Calculated properties

zinc-blende AlP (space group F-43m) | PBE0 | theoretical band gap Eg: 3.09 eV; vs experiment: band gap = 2.43 eV (zincblende, 300 K, indirect)
TaVO4 (space group P21/c) | RPBE | total magnetic moment per atom: 0.33 μB per atom
monoclinic scandium aluminate (space group C2/m, monoclinic) | MACE-MPA-0 (machine-learned potential) (remark: without LO-TO splitting) | top zone-centre optical mode: 742 1/cm
tetragonal AgCo2 (space group I4/mmm, tetragonal), -1.2% biaxial strain in the (001) plane | PBEsol | cell volume per atom: 12.5 Å³ per atom
orthorhombic Cl2F2Ti (space group Cmmm, orthorhombic), -1% biaxial strain in the (010) plane | r2SCAN+D3(BJ) (remark: doubtful) | electron effective mass m*: 1.43 mₑ
tetragonal BaIn3Sn3Zr (space group P4mm, tetragonal), on the lattice of CaZrIn3Sn3 | PBE | mean NN distance: 3.175 Å | Ba-site bond length averaged over the 12 nearest neighbours: 3.388 Å
rhombohedral ordered Ga0.2Al0.8Sb (space group R3m, rhombohedral), +1.5% biaxial strain in the (0001) plane | PBE | a: 4.472 Å | c lattice constant: 53.52 Å | density ρ: 4.227 g/cm³ | mean NN distance: 2.700 Å | minimum distance from Al to its nearest neighbors: 2.698 Å | longest Al–neighbour distance in the first coordination sphere: 2.724 Å
MoSTe, 2D slab | PBEsol (remark: doubtful) | electron effective mass m*: 0.65 mₑ